At the BEEF-vdW level, Ga$_{3}$AlPBi$_{2}$As [Pmm2] shows a formation enthalpy of -0.11 eV per atom.

At the HSE06 level, Rb$_{3}$P (trirubidium phosphide) [P6$_{3}$/mmc] shows a formation enthalpy of -0.15 eV per atom.

At the HSE06 level, Nb$_{2}$PbC [P6$_{3}$/mmc] shows a formation enthalpy of -0.41 eV per atom.

At the PBEsol level, Cr2CuRuNi2Ga2 [C222] (remark: not the ground state) shows a formation enthalpy of -0.08 eV per atom.

At the HSE06 level, W$_{8}$Al$_{3}$B [P422] shows a formation enthalpy of 0.14 eV per atom.

At the PET-MAD-S 1.6+D3(BJ) (machine-learned potential) level, MgCd4Hg3Te8 [P3m1] shows a formation enthalpy of -0.47 eV per atom.

At the r2SCAN+rVV10 level, NiCuIn$_{4}$ [P4/mmm] shows a formation enthalpy of -0.14 eV per atom.

At the PBEsol level, Cu$_{2}$Au$_{2}$Ag [C2/c] shows a formation enthalpy of -0.01 eV per atom.